DFT results

r²SCAN+rVV10 run on amorphous SiO2 with 4.1 OH per nm², band of the C-H stretch of CH bonded to two C and Hf (5 modes per cell) at the reacting site before the step O-H* + (O)2Hf(C5H5)(NMe2)* → (O)3Hf(C5H5)* + HNMe2 (earlier: HfCp(NMe2)3 binds at O-H and loses NMe2 as HNMe2, then the grafted group loses NMe2 as HNMe2 to another O-H), 1.5 nm² cell (remark: not checked against measurements; one small patch, and a learned potential made the glass) finished: infrared band strength per cell for out-of-plane polarisation = 0.2 km/mol